{"formula": "tetragonal Be2GeTe4", "sg": "P-42c, tetragonal", "case": "(211) surface", "xc": "r2SCAN+rVV10", "remark": "perhaps lowered by a distortion", "γ_surf [J m⁻²]": 0.57}